First-principles data

| compound | space group | case | method | remark | result |
|---|---|---|---|---|---|
| YGe2SbTe5 | P3m1 | -0.75% biaxial strain in the (0001) plane | HSE06@PBE | - | calculated smallest direct gap 0.809 eV |
| ordered Ge0.5Si0.5O2 | #4 | - | GGA-PBEsol | doubtful | mean distance to the nearest neighbour 1.665 Å |
| zinc-blende GeC | F-43m | +3.6% uniaxial strain along [111] | PET-OMAD-S (machine-learned potential) | - | energy relative to the unstrained cell 18.39 meV/atom; uniaxial stress, positive in tension 13.44 GPa |
| In2AlN3 | #36 | +2.25% equibiaxial strain in (100) | SevenNet-0 (machine-learned potential) | - | volume 14.5 Å³ per atom |